First-principles data

According to r2SCAN, Co3 Ga5 Zr2 [Ibam] has a volume per atom of 15.0 Å³/atom. At the r2SCAN level, Sr2Pd4AuSn3 [P-4m2] shows an occupation n_4d per Pd atom of 9.4, a Pd 4d-band center vs. EF (occupied states) of -3.11 eV, an occupation n_5d per Au atom of 9.8, an Au 5d-band center vs. EF (occupied states) of -4.28 eV, an occupation n_5s per Sn atom of 1.5 and a Sn 5s-band center vs. EF (occupied states) of -7.56 eV. At the r2SCAN+rVV10 level, Cr1 Sb1 Te3 [Pnma] shows an avg. Bader charge (Cr) of 1.00 e, an avg. Bader charge (Sb) of 0.59 e and an avg. Bader charge (Te) of -0.53 e. At the r2SCAN+U level, Cs1 K2 Mn1 O8 P2 [C2/m] shows a computed band gap of 2.00 eV. According to r2SCAN+rVV10, In1 Pd1 Te3 Ti1 [P2_1/m] has a Ti 3d-band center vs. EF (occupied states) of -1.95 eV, an occupation n_5s per Te atom of 1.8, a Te 5s-band center vs. EF (occupied states) of -11.43 eV, an occupation n_5p per Te atom of 4.3 and a Te 5p-band center vs. EF (occupied states) of -3.02 eV. According to r2SCAN, AgZn2GaO4 [I-42m] has a me* in the ab plane of 0.20 m_e and an electron effective mass along the c axis of 0.19 m_e. At the r2SCAN+U+rVV10 level, Cl6 Cs2 Sn1 V1 [Fm-3m] shows a volume per atom of 29.2 Å³/atom. According to r2SCAN+rVV10 shifted to the HSE06 gap, Cd3In2Se3S3 [R3] has a computed offset of the absorption onset above the band gap of 0.05 eV, a lowest photon energy with direct absorption coefficient α_dir ≥ 10 μm⁻¹ of 3.48 eV, a linear absorption coefficient (direct transitions, 589 nm) of 2.7 per μm and an ideal PCE at 0.5 μm absorber thickness (direct transitions only) of 23.5 %. At the r2SCAN level, LaTa4Ge2 [Cmmm] shows an ε1 at 633 nm of 2.3 and an imaginary part of the dielectric function at 633 nm of 19. At the r2SCAN level, NiAs-type BeTe [P63/mmc] shows a density of states at the Fermi energy of 0.11 per eV per atom. At the r2SCAN+rVV10 level, Cl12 Rb4 Rh1 Sb1 [P4/mmm] shows a hull distance of 0.0 meV atom⁻¹, an E_coh of 3.17 eV atom⁻¹, a ρ_calc of 3.40 g cm⁻³ and a SOC-corrected formation energy of -1.629 eV atom⁻¹. At the r2SCAN level, C14 ZrV2 shows a magnetic moment per atom of 0.34 Bohr magnetons per atom.